First-principles data

Within PBEsol, MgAlGaSnAs4 (I-4) (at p = 1 GPa) (remark: without LO-TO splitting) is found to have a maximum zone-center phonon frequency (no LO-TO splitting) of 336 cm-1.
Within SevenNet-l3i5 (machine-learned potential), Fe2PtPd (P4/mmm) (+2.4% biaxial strain in the (001) plane, other dimensions held) (remark: without LO-TO splitting) is found to have a maximum zone-center phonon frequency (no LO-TO splitting) of 197 cm-1.
Within rVV10, KH2I (P21/m) (remark: without LO-TO splitting) is found to have a maximum zone-center phonon frequency (no LO-TO splitting) of 4266 cm-1.
Within LDA, ZnAlPSe (R3m) (remark: without LO-TO splitting) is found to have a maximum zone-center phonon frequency (no LO-TO splitting) of 443 cm-1.
La3AgN3 (P4/mmm) was studied in PET-OMat-S (machine-learned potential) (remark: without LO-TO splitting), where its maximum zone-center phonon frequency (no LO-TO splitting) equals 436 cm-1.
Within HSE06, Co5Ni (P4/mmm) (remark: doubtful: the run may have ended in a false, metastable or unconverged electronic or spin state; without LO-TO splitting) is found to have a maximum zone-center phonon frequency (no LO-TO splitting) of 303 cm-1.
Within r²SCAN, LiTlZrF6 (P312) (+1.5% biaxial strain in the (0001) plane) (remark: without LO-TO splitting) is found to have a maximum zone-center phonon frequency (no LO-TO splitting) of 571 cm-1.
Within PBEsol, GaAl2As3 (P3m1) (remark: without LO-TO splitting) is found to have a maximum zone-center phonon frequency (no LO-TO splitting) of 369 cm-1.
Ta3Al5 (Cmmm) was studied in SevenNet-0 (machine-learned potential) (remark: without LO-TO splitting), where its maximum zone-center phonon frequency (no LO-TO splitting) equals 331 cm-1.
Nb3W5 (Im-3m) (fixed V3W5 cell) was studied in PET-OMat-S (machine-learned potential) (remark: without LO-TO splitting), where its maximum zone-center phonon frequency (no LO-TO splitting) equals 320 cm-1.
Within SOGGA11, fluorite-type AuIn2 (+1.5% strain along the [110] axis, no transverse cell relaxation) (remark: without LO-TO splitting) is found to have a maximum zone-center phonon frequency (no LO-TO splitting) of 121 cm-1.
Within PBEsol, MgMoO4 (C2/c) (remark: without LO-TO splitting) is found to have a maximum zone-center phonon frequency (no LO-TO splitting) of 868 cm-1.